{"formula": "PtCo3Si8", "sg": "Cmmm", "xc": "GGA-PBEsol", "average volume per atom [Å³ per atom]": 13}
{"formula": "orthorhombic C2Co5Ga", "sg": "#71", "case": "-0.5% biaxial strain parallel to (001)", "xc": "GGA-PBEsol", "a-axis length [Å]": 2.806, "cell length b [Å]": 4.927, "lattice parameter c [Å]": 10.77, "calculated density [g cm⁻³]": 8.667, "average distance from each atom to its closest neighbor [Å]": 2.004, "smallest first-neighbour distance of carbon [Å]": 1.902}
{"formula": "NaSbTe2", "sg": "Amm2", "case": "P1 order with 50% unlike pairs", "xc": "GGA-PBEsol", "remark": "doubtful: the gap is so narrow that the bands may be inverted", "average electron effective mass [m0]": 0.09}
{"formula": "C2N2Se4", "sg": "P21/c", "xc": "rVV10", "B_0 [GPa]": 12}
{"formula": "orthorhombic AsIn4N2P", "sg": "#25", "xc": "r2SCAN meta-GGA", "d_max from N to its first coordination shell [Å]": 2.249}
{"formula": "tetragonal FePd4Zn", "sg": "#123", "xc": "GGA-PBEsol", "remark": "not the ground state", "N(E) within ~0.4 eV of E_F [states/eV per atom]": 0.741, "largest local magnetic moment (spin contribution) [Bohr magnetons]": 3.076}
{"formula": "rhombohedral AlCo3Ru3", "sg": "#160", "case": "under uniaxial strain of -2.4% in the [0001] direction", "xc": "SevenNet-0 (machine-learned potential)", "remark": "not the ground state", "average volume per atom [Å³ per atom]": 12}
{"formula": "tetragonal CdSeTeZn", "sg": "#123", "xc": "GGA-PBEsol", "average volume per atom [Å³ per atom]": 23}
{"formula": "hedenbergite (CaFeO6Si2)", "case": "AFM, alternating (001) planes", "xc": "GGA-PBEsol", "largest local magnetic moment (spin contribution) [Bohr magnetons]": 3.330}
{"formula": "tetragonal Ba4CdO5", "sg": "#87", "case": "cell parameters taken from Ba4SrO5", "xc": "GGA-PBEsol", "average electron effective mass [m0]": 0.38}
{"formula": "Sr2Co3O5", "sg": "Immm", "xc": "GGA-PBEsol", "calculated density [g cm⁻³]": 6.013, "average distance from each atom to its closest neighbor [Å]": 2.039, "a-axis length [Å]": 3.388, "cell length b [Å]": 3.948, "lattice parameter c [Å]": 17.84, "mean radius of the first coordination shell around the cobalt site [Å]": 1.975}
{"formula": "hexagonal AlLaPd", "sg": "#187", "xc": "optB88-vdW", "calculated E_gap [eV]": 0.0}
{"formula": "TiSnPtSe6", "sg": "P3m1", "case": "-1% uniaxial strain along [1-100]", "xc": "rev-vdW-DF2", "reflectance at 589 nm [%]": 45.83, "real refractive index (589 nm)": 3.504, "optical extinction coefficient at a wavelength of 589 nm": 2.364, "real refractive index (193 nm)": 1.355, "optical extinction coefficient at a wavelength of 193 nm": 2.118}
{"formula": "Fe5GaPb2", "sg": "I4/mmm", "xc": "DFT-LDA", "net spin moment [μ_B/atom]": 1.5}
{"formula": "trigonal BrH3Yb2", "sg": "#164", "case": "cell parameters taken from Eu2H3Br", "xc": "HSE06 hybrid DFT", "remark": "4f levels left out", "calculated E_gap [eV]": 2.6}
{"formula": "tetragonal Fe2GaMn4Pb", "sg": "#115", "xc": "SevenNet-l3i5 (machine-learned potential)", "remark": "not the ground state; doubtful: it relaxed to a cell whose proportions differ from the given one's by over 8%", "B_0 [GPa]": 95}